Computed values

p(2×2) asymmetric-dimer reconstruction of clean Si(100), C atom (bonded to 3 C and N; C-C 1.52 to 1.53 Å, C-N 1.55 Å) of intact adsorbed SiH2(NHtBu)2, coverage 0.42 per nm²
functional: r²SCAN+rVV10
remark: at best metastable, as a reacted form is lower
vertical distance above the highest heavy atom of the adsorbate-free surface: 2.8 Å

pristine (0001) facet of α-phase Al$_2$O$_3$, Cl atom (bonded to W; Cl-W 2.29 Å) of intact adsorbed WOCl4, coverage 0.73 per nm²
functional: r²SCAN+rVV10
remark: partly dissociated, with a bond stretched by over 18%; at best metastable, as a reacted form is lower; a bond of the surface opens
vertical distance above the highest heavy atom of the adsorbate-free surface: 4.7 Å

p(2×2) asymmetric-dimer reconstruction of clean Ge(100), C atom (bonded to 2 F and C, and to Ge of the surface; C-F 1.36 to 1.37 Å, C-C 1.50 Å, C-surface Ge 2.03 Å) of intact adsorbed hexafluorobutadiene, coverage 0.78 per nm²
functional: r²SCAN+rVV10
vertical distance above the highest heavy atom of the adsorbate-free surface: 1.4 Å

AlN(0001) with 0.75 F per top-layer Al atom, Cl atom (bonded to Si, and to Al of the surface; Cl-Si 2.09 Å, Cl-surface Al 2.38 Å) of intact adsorbed SiCl4, coverage 1.00 per nm²
functional: r²SCAN+rVV10
remark: the slab has an unscreened polarization field; at best metastable, as a reacted form is lower; a bond of the surface opens
vertical distance above the highest heavy atom of the adsorbate-free surface: 0.5 Å